Calculated properties

In the lab, Ni (fcc, Fm-3m) shows a saturation moment per atom of 0.604 μB (0 K).
Q: What does PBEsol give for hexagonal close-packed nickel?
A: The total magnetic moment per atom is 0.66 μ_B/atom.

Task: estimate the AM05 result for Pt10CuNi [Imm2, #44].
Answer: total magnetic moment per atom 0.00 μ_B/atom

Q: What does r2SCAN give for Pb2VO4 [I4/mmm, #139]?
A: The total magnetic moment per atom is 0.14 μ_B/atom.

Task: estimate the LDA result for Fe3Ni3Zn2C2 [Fmmm, #69].
Answer: total magnetic moment per atom 0.29 μ_B/atom

Q: What does PBEsol+SOC give for VCo3Al2 [P4/mmm, #123] (-1.2% [001] uniaxial strain)?
A: The total magnetic moment per atom is 0.35 μ_B/atom.

Q: What does MS0 give for RuPtO4 [Cmmm, #65]?
A: The total magnetic moment per atom is 0.16 μ_B/atom.

Task: estimate the HSE06 result for LaMnSbO6 [P312] (-3% biaxial strain in the (10-10) plane).
Answer: total magnetic moment per atom 0.33 μ_B/atom

Q: What does RS-DDH give for copper(II) metasilicate (CuSiO3) [Pmma, #51] (under biaxial strain of +0.5% in the (001) plane) (remark: not the ground state)?
A: The total magnetic moment per atom is 0.20 μ_B/atom.